Simulation summary

r²SCAN-D4//ωB97X-D3(BJ) gives gaseous N2O (name: nitrous oxide) an adiabatic ionization potential of 12.76 eV.
PBE0-D3(BJ)//ωB97X-D3(BJ) predicts that gaseous MoO2Cl(OEt) (name: chloro(ethoxo)dioxomolybdenum) (remark: not checked against measurements; the ion is at best metastable) has an adiabatic ionization potential of 10.28 eV.
r²SCAN-D4//ωB97X-D3(BJ) predicts that gaseous CBr2 (name: dibromomethylene) has an adiabatic ionization potential of 8.58 eV.
ωB97M-V//ωB97X-D3(BJ) gives gaseous GaCl3(C2H4) (name: trichloro(ethylene)gallium) (remark: not checked against measurements; DFT may falsely share the charge between the ion's pieces) an IP_ad (cation is a complex of weakly interacting fragments) of 9.93 eV.
r²SCAN-D4//ωB97X-D3(BJ) predicts that gaseous Ir(CO)2 (name: dicarbonyliridium) (remark: not checked against measurements; a ground state's spin is unsure; the ion may have a lower form) has an adiabatic ionization potential of 8.51 eV.
ωB97M-V//ωB97X-D3(BJ) gives gaseous ZnCl(NHMe2) (name: chloro(dimethylamine)zinc) (remark: not checked against measurements) an adiabatic ionization potential of 5.82 eV.
ωB97M-V//ωB97X-D3(BJ) gives gaseous ZrCl(OH) (name: chloro(hydroxo)zirconium) (remark: not checked against measurements; a ground state's spin is unsure) an adiabatic ionization potential of 6.64 eV, a vertical electron affinity (VEA) of 0.97 eV and an EA (adiabatic) of 1.09 eV.
B2GP-PLYP-D3(BJ)//ωB97X-D3(BJ) predicts that gaseous VI (name: vanadium monoiodide) (remark: not checked against measurements) has an adiabatic ionization potential of 7.15 eV.